First-principles data

formula  symmetry  method  result
NbSeI  R3m  r2SCAN+rVV10  conduction-band effective mass 3.80 m_e
HfRuGa$_2$  No. 11  r2SCAN  N(E$_F$) 0.48 per eV per atom
Nb2VB4  Immm  r2SCAN  interband ε$_2$ averaged over 800–2500 nm 31
Sr2GdPaO6  Fm-3m  r2SCAN shifted to the HSE06 gap  long-wavelength limit of the optical refractive index n$_∞$ 1.93; electronic part of the relative permittivity (ε$_{el}$) 3.74; real refractive index (589 nm) 1.97; Abbe number 36; direct absorption edge (α = 1 μm⁻¹) 5.32 eV; calculated absorption onset relative to the band gap 0.93 eV